Simulation summary

Formula & Space group & Case & Method & Remark & 3D migration energy barrier E$_m$ without zero-point correction [eV] & ZPE-corrected migration barrier for 3D diffusion [eV] \\
\hline
RuO$_2$ & P4$_2$/mnm & interstitial He diffusion & r2SCAN & not checked against measurements; run without spin, though r2SCAN would give the crystal moments & 1.54 & 1.56 \\